DFT results

Formula & Symmetry & Theory & Result \\
\hline
Cl18 Eu1 K2 Nb6 & R-3, No. 148 & r2SCAN meta-GGA & m(Eu) 6.78 Bohr magnetons \\
B1 Mn1 Na1 O3 & C2/c, No. 15 & r2SCAN+U & electron effective mass 0.51 m0 \\
Ba1 Pd1 Sn2 Zn1 & P4/nmm, No. 129 & r2SCAN meta-GGA & total DOS at the Fermi energy calculated with SOC 0.41 per eV per atom \\
Ge1 K1 S1 Se2 Tl1 & C2/m, No. 12 & r2SCAN+rVV10 & elastic constant C11 34.9 GPa; elastic constant C12 3.3 GPa; elastic constant C13 16.2 GPa; elastic constant C22 51.7 GPa; elastic constant C23 6.3 GPa; elastic constant C33 45.6 GPa \\